formula & symmetry & theory & enthalpy of formation [eV per atom] & measured \\
\hline
W18FeS35 & P3m1 & r2SCAN+rVV10 & -0.84 & - \\
Pt2CoV & I4/mmm & r2SCAN & -0.45 & - \\
OsC2O2I2 & P2_1/c & r2SCAN+rVV10 & -0.59 & - \\
Ti13Pt19N6 & Pm-3m & r2SCAN & -1.05 & - \\
InCa4O & Cmcm & rev-vdW-DF2 & -1.22 & - \\
Cs2Th5Sb6 & R-3m & r2SCAN+rVV10 & -0.95 & - \\
Bi2NiAc & P4/nmm & PBEsol & -0.55 & - \\
Sn20Zn19CdN40 & P1 & HSE06 & 0.04 & - \\
Lu2Si2O7 & P4_12_12 & HSE06 & -3.33 & - \\
Zn3LaAs3 & P-3m1 & r2SCAN & -0.68 & - \\
SnTiO3 & P6_322 & r2SCAN+rVV10 & -2.59 & - \\
RuSi & Cmcm & r2SCAN+rVV10 & -0.51 & RuSi (phase not stated): formation enthalpy = -67 kJ/mol, or -0.347 eV/atom (298 K) \\